Crystal	System	Functional	Remark	Result
the reaction SiClI* → SiCl* + I* on Si-terminated PtSi(011) (axes b < a < c)	-	harmonic transition-state theory on rev-vdW-DF2	this method missed its lab check on barriers	log10 of the forward rate constant in s⁻¹ (200 °C) 11.9; log10 of the forward rate constant in s⁻¹ (300 °C) 12.0; log10 of the forward rate constant in s⁻¹ (400 °C) 12.1; log10 of the backward rate constant in s⁻¹ (300 °C, per site at unit coverages) 7.6
CH₃C(CH)O(a) → CH₃C(C)O(a) + H(a) on the Mo(110) facet	-	harmonic transition-state theory on r²SCAN+rVV10//rev-vdW-DF2	the same calculation in rev-vdW-DF2 missed its lab check on barriers	log10 of the forward rate constant in s⁻¹ (200 °C) 6.2; log10 of the forward rate constant in s⁻¹ (300 °C) 7.5; log10 of the forward rate constant in s⁻¹ (400 °C) 8.3; log10 of the backward rate constant in s⁻¹ (300 °C, per site at unit coverages) 3.5
the reaction Rh(Me-amd)(CO)2* + O* → Rh(CO)2* + CH3NC(CH3)(O)NCH3* on Rh(111)	Me-amd: N,N'-dimethylacetamidinate	harmonic transition-state theory on r²SCAN+rVV10//rev-vdW-DF2	the same calculation in rev-vdW-DF2 missed its lab check on barriers; only an estimate, as no saddle converged; the slab's lower magnetic state isn't used	log10 of the forward rate constant in s⁻¹ (200 °C, per site at unit coverages) -8.5; log10 of the forward rate constant in s⁻¹ (300 °C, per site at unit coverages) -4.9; log10 of the forward rate constant in s⁻¹ (400 °C, per site at unit coverages) -2.3; log10 of the backward rate constant in s⁻¹ (300 °C, per site at unit coverages) 4.3
elementary step CC(O)O* + * → CO₂* + C* on Ru(10-15)	-	harmonic transition-state theory on RPBE//rev-vdW-DF2	-	log10 of the forward rate constant in s⁻¹ (200 °C) 3.6; log10 of the forward rate constant in s⁻¹ (300 °C) 5.4; log10 of the forward rate constant in s⁻¹ (400 °C) 6.7; log10 of the backward rate constant in s⁻¹ (300 °C, per site at unit coverages) 6.4